Computed values

- oxygen vacancy close to the interface between amorphous SiO2 and (-201) β-Ga2O3, 6.1 Å into the β-Ga2O3 from interface 1, at a site bonded to 4 Ga: TASK (remark: one site in one model; not converged with the cell's size; the same calculation in HSE06 missed its lab check) transition level above valence band of β-Ga2O3 (+2/0) 2.69 eV
- an O vacancy with added S near the interface of amorphous Al2O3 on β-Ga2O3(-201), 1.1 Å into the β-Ga2O3 from interface 1: HISS (remark: one site in one model; a metastable level in HSE06; the same calculation in HSE06 missed its lab check) transition level above valence band of β-Ga2O3 (+2/+1) 2.68 eV, transition level above valence band of β-Ga2O3 (+1/0) 2.24 eV